Calculated properties

| formula | theory | remark | O adsorbate energy [eV] |
|---|---|---|---|
| Ir/Re/Ru(0001) under +1.5% strain at 150 °C and 100 Pa | Our DFT code (PBE) | counted from water less hydrogen | 1.31 |
| Os3Pt on Os(0001) at 175 °C and 1000 Pa | VASP (RPBE) | counted from water less hydrogen | -0.07 |
| Pt(111) at +2% strain, 250 °C, 100 Pa | VASP (RPBE) | counted from water less hydrogen | 1.14 |
| Os(0001), 400 °C, 100 Pa | RPBE | counted from water less hydrogen | -0.02 |